DFT results

r2SCAN run on Pd at the Σ5 (210)[001] symmetric tilt grain boundary in fcc Rh, one solute atom per 0.81 nm² (remark: not checked against measurements; the host has moments that may be an artifact) finished: free-surface segregation energy from a substitutional site in bulk Rh (negative if bound) (solute at its most stable site on either fracture surface) = -0.80 eV
optB88-vdW//rev-vdW-DF2 run on CH3CH2CH2CH2* → CH3CH2CH2CH* + H* on Si-terminated TiSi(210) (b < c < a) (remark: the same calculation in rev-vdW-DF2 missed its lab check; the barrier may be too low, as DFT didn't follow the whole path) finished: activation barrier from the adsorbed reactant = 0.78 eV
B2GP-PLYP-D3(BJ)//ωB97X-D3(BJ) run on gas-phase dissociative ionization e⁻ + GeMe3(SMe) → GeMe3 + SMe⁺ (rearranged) + 2 e⁻ (remark: not checked against measurements) finished: thermochemical threshold energy at 0 K = 11.30 eV
r2SCAN run on amorphous Ga-Zn oxide (Ga:Zn = 2:1), O atom (bonded to 3 Ga at 1.86 to 1.95 Å), defect-free, quenched sample 8 (remark: such values missed their lab check; a learned potential made the glass) finished: quadrupole coupling C_Q of ¹⁷O = 7.00 MHz, field-gradient asymmetry η = 0.39
r2SCAN-D4/SMD//B3LYP-D4 run on HF2⁻ attack on the Ge-Ge bond of Ge(OH)-Ge in water, at a corner site of a ten-atom Ge cluster capped with H that models a Ge(111) surface, with 3 extra explicit water molecules and 1 M etchant, via an associative route (remark: this method missed its lab check; no saddle was found, so a constrained structure stands in for it) finished: Gibbs energy of the second transition state relative to the separated reactants (Ge-Ge breaks and H transfer, 25 °C) = 111.8 kJ/mol
r2SCAN run on monolayer of MoS2, one impact of a neutral 25 eV F atom, incident along the normal, on a line that passes 1.44 Å from S at the top and 1.89 Å from S at the top, slab at 0 K, at the moment of the greatest force on the projectile (remark: not checked against measurements; one trajectory, not a mean) finished: potential energy (relative to the slab at rest and the projectile far away) = 5.25 eV
ωB97X-D3(BJ) run on TS of the protolysis SiF3CH3(g) + HF(g) → SiF4(g) + CH4(g), singlet PES finished: H-C distance (forming bond) = 1.33 Å, H-C Mayer bond order (forming bond) = 0.43
PBEsol on HSE06 geometries run on α-Al2O3 (R-3c), Hf on Al's site next to Zr on Al's site, charge +1, spin 1/2, about C3 symmetry finished: net spin on all the Al atoms = 0.02 electrons, net spin on all the Hf atoms = 0.26 electrons, net spin on all the O atoms = 0.31 electrons, net spin on all the Zr atoms = 0.41 electrons
r2SCAN ΔSCF on r2SCAN+rVV10 geometries run on bare (100) face of MgO, C atom (bonded to H, O and 2 C; one of 4 alike) of intact adsorbed Ti(OiPr)4, surface concentration Γ = 0.57 nm⁻² (remark: its lab check passed, but had no case like this) finished: core-level C 1s binding energy (from the vacuum level of the adsorbate-free surface, calibrated to one measured line) = 290.79 eV
HSE06-D3(BJ)//r2SCAN+rVV10 run on dimerized Si0.5Ge0.5(100)-(2×1) with all dimer atoms singly capped by hydrogen, etch step (*Si)GeH3 + H(g) → *Si• + GeH4(g) (H• breaking the last Ge-Si back bond, from the Ge side; once the site has reacted with 2 H2), initial-state d(Ge–H) = 1.53, 1.53, 1.54 Å, d(Ge–Si) = 2.40 Å, broken bond 2.40 Å, 1.22 nm² surface cell (remark: its k-points omit Γ, so the gap may be too wide; one random arrangement of the alloy) finished: calculated gap of the thin slab with its surface states (before the step) = 2.21 eV, highest occupied level of the slab (before the step, relative to vacuum) = -5.32 eV, lowest unoccupied level of the slab (before the step, relative to vacuum) = -3.11 eV
transition-state theory on RPBE//r2SCAN+rVV10 run on 4H-SiC(0001):H, reaction SiH4(g) + H* → SiH3* + H2(g) (exchange with a surface group; the molecule's Si atom gives one of its own H atoms to the leaving group, and takes the surface's) at a surface Si atom, 0.98 nm² surface cell (remark: not checked against measurements) finished: log10 of the rate of crossing the barrier in s⁻¹ (from the gas at 1 Torr, per free site, 1100 °C) = -2.0, log10 of the rate of crossing the barrier in s⁻¹ (from the gas at 1 Torr, per free site, 1350 °C) = -0.6, log10 of the rate of crossing the barrier in s⁻¹ (from the gas at 1 Torr, per free site, 1600 °C) = 0.5
optB88-vdW//rev-vdW-DF2 run on Ir(CH2CHCH2)2(CH2CHCH) adsorbed on Ir(100) (remark: the same calculation in rev-vdW-DF2 missed its lab check) finished: formation energy (against Ir(s), CH4(g) and H2(g)) = 5.86 eV
r2SCAN run on amorphous oxide with a metal composition of In:Ga:Zn = 2:1:3, O atom (bonded to 1 In and 3 Zn; 3.67 Å from the defect) at interstitial H (charge -1; as H on metal; nearest metals In at 1.8 Å, Ga at 1.9 Å, Zn at 2.5 Å, Zn at 3.2 Å and In at 3.3 Å) (remark: such values missed their lab check; a learned potential made the glass; usually not the lowest form at this charge; includes a lasting rearrangement of the glass; the sign means little, as η is near 1) finished: quadrupole coupling C_Q of ¹⁷O = -2.26 MHz, field-gradient asymmetry η = 0.92
rev-vdW-DF2 run on Co(CH3N(CH2)CH2CH2N(CH3)CH3) adsorbed on Al/Co-terminated CoAl(110) precovered with 2.2 I per nm², surface cell area 0.91 nm² finished: net Bader charge on the adsorbate = -0.38 e, work function change on adsorption = -1.76 eV, highest harmonic wavenumber of the adsorbate = 3036 cm-1
HISS run on Si dangling bond with three Si back-bonds in the presence of added OH, near the HfSiO4/Si(001) interface, 0.7 Å deep in Si, interface 1, top HfSiO4/Si(001) interface (remark: one site in one model; shallow levels aren't counted; a lower structure may be missing; its depth differs with its charge) finished: stable charge across the gap of Si = 0.00 e
rev-vdW-DF2 run on monolayer SnSSe on monolayer ZrS2, Se-Sn-S from the bottom, in the stacking halfway between AbC AbC and AbC BcA, site order bottom to top, uppercase = anion, coherently strained layers (remark: not checked against measurements; sensitive to the choice of valence shells) finished: energy relative to AbC AbC stacking = 20.45 meV per unit cell, interlayer spacing between the facing atomic planes = 3.125 Å